Simulation summary

compound  space group  case  experiment  functional  calculated band gap [eV]
CdPb4SeTe4  Imm2  -  -  DFT (r2SCAN)  1.10
Mg2SiO4  P-3m1  -  Mg2SiO4 (forsterite, Pnma): optical gap = 7.5 eV (single crystal, onset of absorption, possibly excitonic, band gap may be higher, optical transmission)  hybrid DFT (HSE06)  6.67
C7H5N  Pc  -  -  GW (G0W0@HSE06)  6.45
YPtPO  P4/nmm  -  -  DFT (r2SCAN)  0.00
K2NiF4-type Ca2SiO4  -  under 16 GPa pressure  -  GLLB-SC  7.93
LaLuCu2Ni2  P-3m1  in the LaScCu2Ni2 lattice  -  hybrid DFT (HSE06)  0.00
Cs4RbAgO2Se  P4/mmm  -  -  HSEsol  2.24
Cd2Zn3S2Te3  R3m  +1% (0001) biaxial strain  -  hybrid DFT (HSE06)  1.05
Ti5MoRu4  P4/mmm  +4.5% shear strain between [001] and [110]  -  BEEF-vdW  0.00
AgCu5  P-3m1  -  -  DFT (LDA)  0.00
Sc3InAlN5  R3m  at 4 GPa  -  rev-vdW-DF2  0.87
La3In2Ga  P-3m1  -0.8% biaxial strain in the (11-20) plane  -  DFT (r2SCAN)  0.00
AuCN  P6mm  -  -  rev-vdW-DF2  0.93
GaAlPAs  Pmm2  -  -  QSGW  2.14
La2Ni2Au  Cmmm  -2.4% (001) biaxial strain  -  PBEsol+DMFT  0.00
Fe2Pt2Pd5  C2/m  spins alternating (110) planes  -  DFT (r2SCAN)  0.00